{"compound": "Mg2PdAg", "space_group": "P4/mmm", "method": "DFT (PBEsol)", "lowest optical phonon at the zone centre (negative if imaginary) [cm⁻¹]": 101.2}
{"compound": "Ta2NbIr", "space_group": "Fm-3m", "method": "HSE12s", "remark": "without LO-TO splitting", "top optical phonon [cm⁻¹]": 249}
{"compound": "ordered Zn0.25Cd0.75Se0.5Te0.5", "space_group": "Amm2", "method": "PET-MAD-S 1.6 (machine-learned potential)", "volume [Å³ per atom]": 30.3}
{"compound": "ZrMo2O8", "space_group": "Pmn21", "system": "+1.6% biaxial strain in the (001) plane", "method": "HSE06+BSE", "binding energy of the lowest direct exciton [eV]": 1.371, "energy of the lowest bright exciton [eV]": 4.084, "refractive index at 589 nm with excitons": 2.048}